DFT results

TiNb₂CN₂ (I4/mmm) | rev-vdW-DF2 | average DOS within approximately ±0.2 eV of the Fermi level 0.351 states/eV per atom
ordered Mg₀.₅Zn₀.₅Hf₂ (110) (P4/mmm), 8.9 Å film | HSEsol | average DOS within approximately ±0.2 eV of the Fermi level 0.722 states/eV per atom
HfV2SnS8 (Pm), sheet, 2 layers | r²SCAN | average DOS within approximately ±0.2 eV of the Fermi level 0.316 states/eV per atom | spin polarization near the Fermi level 93.27 % | maximum local spin moment 1.238 Bohr magnetons
ScHfRuCo (110) (F4̄3m), 4.4 Å film | HISS+SOC | average DOS within approximately ±0.2 eV of the Fermi level 0.502 states/eV per atom
CoNiAs (F-43m), (110) surface, 3.8 Å film | HSE03 | average DOS within approximately ±0.2 eV of the Fermi level 0.511 states/eV per atom
VCu2 (P6/mmm), (10-10) surface, 10.7 Å film | OFR2 | average DOS within approximately ±0.2 eV of the Fermi level 0.980 states/eV per atom
RhNiP (101̄0) (P6̄2m), 15.3 Å film | GGA-PBEsol | average DOS within approximately ±0.2 eV of the Fermi level 0.567 states/eV per atom
CoAg (112̄0) (P3m1), 8.1 Å film | GGA-PBEsol | average DOS within approximately ±0.2 eV of the Fermi level 0.756 states/eV per atom | spin polarization near the Fermi level -46.42 % | maximum local spin moment 1.870 Bohr magnetons
RuRh2Pd (R-3m), (11-20) surface, 9.4 Å film | GGA-PBEsol | average DOS within approximately ±0.2 eV of the Fermi level 1.370 states/eV per atom
MgLa₂Co₂ (010) (Immm), 11.4 Å film | rMS-RPBEl | average DOS within approximately ±0.2 eV of the Fermi level 0.827 states/eV per atom
LaCuNiGe₂ (100) (P4/nmm), 6.3 Å film | r²SCAN | average DOS within approximately ±0.2 eV of the Fermi level 0.700 states/eV per atom
Cu₃InSe₄ (100) (I4̄2m), 14.0 Å film | DFT-LDA | average DOS within approximately ±0.2 eV of the Fermi level 0.637 states/eV per atom
YAgAl₄Ge₂ (112̄0) (R3̄m), 4.2 Å film | r²SCAN | average DOS within approximately ±0.2 eV of the Fermi level 0.498 states/eV per atom
Zr₄NiCu (100) (I422), 6.5 Å film | GGA-PBEsol | average DOS within approximately ±0.2 eV of the Fermi level 1.073 states/eV per atom
L12 VRh₃ (311), 4.5 Å film | r2SCAN+D3(BJ) | average DOS within approximately ±0.2 eV of the Fermi level 0.768 states/eV per atom
Zr₃Ti₂Ag (P4/mmm) | r²SCAN | average DOS within approximately ±0.2 eV of the Fermi level 1.104 states/eV per atom